Computed values

[r²SCAN] Heusler GaTiCo2, (331) facet: surface energy per unit area = 2.55 J m⁻²
[r²SCAN] Pt6La4O19 [Pn-3, No. 201], (111) facet: surface energy per unit area = 1.32 J m⁻²
[r²SCAN] Ta4Ca3O12F2 [R-3m, No. 166], (0001) facet: surface energy per unit area = 1.41 J m⁻²
[r²SCAN] FeTaGe [F-43m, No. 216], (110) facet: surface energy per unit area = 2.20 J m⁻²
[r²SCAN] GaOHF2 [Pnma, No. 62], (101) facet: surface energy per unit area = 0.63 J m⁻²
[r²SCAN] Sn4Tc24Ta [I-43m, No. 217], (211) facet: surface energy per unit area = 2.51 J m⁻²
[r²SCAN] Ca2BiTaO6 [R3], (0001) surface (remark: may be polar): surface energy per unit area = 1.00 J m⁻²
[r²SCAN+rVV10] Au2CaO2 [I41/amd, No. 141], (312) facet (remark: perhaps lowered by a distortion): surface energy per unit area = 0.80 J m⁻²
[r²SCAN] ThPdIn [P-62m], (20-21) surface: surface energy per unit area = 1.27 J m⁻²
[GGA-PBEsol] La3Mg3Ni2Ag [P-62m], (21-30) surface, no spin: surface energy per unit area = 0.95 J m⁻²
[r²SCAN] ZrAl23GdSi5O48 [Pm, No. 6], (001) facet: surface energy per unit area = 1.35 J m⁻²
[r²SCAN] Ga4Sn3Ta3S20 [P1], (15-1) surface (remark: perhaps lowered by a distortion): surface energy per unit area = 0.13 J m⁻²
[r²SCAN] Au2Cu6Pd4Y [Immm, No. 71], (001) facet: surface energy per unit area = 1.38 J m⁻²
[r²SCAN] Al2BeSiO6 [Cmce, No. 64], (131) facet: surface energy per unit area = 1.65 J m⁻²
[r²SCAN] Ti2HfMg [P-3m1, No. 164], (0001) facet: surface energy per unit area = 0.99 J m⁻²
[r²SCAN+rVV10] Y2Ca2O5 [R-3m, No. 166], (0001) facet: surface energy per unit area = 0.89 J m⁻²
[r²SCAN] Al17ZnPt9 [I-4m2, No. 119], (301) facet: surface energy per unit area = 1.25 J m⁻²
[r²SCAN] Co3FeMn4 [Immm, No. 71], (013) facet: surface energy per unit area = 2.25 J m⁻²
[r²SCAN] Ir3Zr5C [P63/mcm, No. 193], (0001) facet: surface energy per unit area = 2.02 J m⁻²
[r²SCAN] β-MoGe2 [I4/mmm, No. 139], (110) facet: surface energy per unit area = 1.85 J m⁻²
[r²SCAN] ReTa2 [I4/mmm, No. 139], (110) facet: surface energy per unit area = 3.22 J m⁻²
[r²SCAN+rVV10] Al2ZnGeSb4 [P-42m, No. 111], (101) facet: surface energy per unit area = 0.75 J m⁻²
[r²SCAN] Na4Sn2Si3O12 [R-3c], (10-14) surface: surface energy per unit area = 1.15 J m⁻²
[r²SCAN+U] WVCa2O6 [P21/c, No. 14], (11-1) facet: surface energy per unit area = 1.44 J m⁻²
[GGA-PBEsol] Cr5B4 [P42/mmc, No. 131], (001) facet, no spin: surface energy per unit area = 4.00 J m⁻²
[r²SCAN] Zn2MgF6 [P42/mnm, No. 136], (201) facet: surface energy per unit area = 0.75 J m⁻²
[r²SCAN] NiScB2 [Cmcm, No. 63], (150) facet, no spin: surface energy per unit area = 2.31 J m⁻²
[r²SCAN] Na3Ge3TaSi2O14 [P1, No. 1], (010) facet: surface energy per unit area = 1.05 J m⁻²
[r²SCAN] TiHf2O3N2 [Cmc21, No. 36], (010) facet: surface energy per unit area = 1.08 J m⁻²
[r²SCAN+rVV10] ordered MgTe0.2Se0.8 [R3m, No. 160], (01-12) facet: surface energy per unit area = 0.70 J m⁻²
[r²SCAN] Fe2Ni11O14 [P-1, No. 2], (121) facet: surface energy per unit area = 1.09 J m⁻²
[r²SCAN] Al2TiGe [I4/mmm, No. 139], (001) facet: surface energy per unit area = 1.38 J m⁻²